SrMg4 in I4/m by DFT-r2SCAN => Sr 4d contribution to N(EF) in states per eV per Sr atom 0.85
Ba2MnTaO6 in Pnma by r2SCAN+U => compression modulus 142 GPa
Mg2N3Tc in No. 2 by r2SCAN shifted to the HSE06 gap => theoretical offset of the absorption onset above the band gap 0.10 eV, direct absorption onset at α = 10 μm⁻¹ 2.04 eV, direct absorption coefficient at 589 nm 14 per μm, limiting efficiency of a 0.5-micrometre-thick solar cell based on the direct absorption spectrum 21.6 %
F5Fr4Tl in No. 79 by DFT-r2SCAN => volume 27.7 A^3/atom
Ga8Pt2Rh in No. 12 by DFT-r2SCAN => volume 16.4 A^3/atom
LiMoO7P2 in No. 4 by r2SCAN+U => average spin moment per Mo atom including induced moments 3 μ_B
ordered Ti3Ga0.5Al0.5 in No. 187 by DFT-r2SCAN => elastic stiffness C11 193 GPa, elastic stiffness C12 95.4 GPa, elastic stiffness C13 61.6 GPa, elastic stiffness C33 228 GPa, elastic stiffness C44 66.7 GPa
Cr2In2S6Ti in No. 12 by DFT-r2SCAN => conduction-band density-of-states effective mass 4.5 mₑ, effective density of states in the conduction band at 300 K 2.4e+20 per cm³, energy separation to the next conduction band of the same spin 0.00 eV, hole mass 0.39 mₑ, density of states effective mass of holes 0.62 mₑ, VB effective density of states at 300 K 1.2e+19 per cm³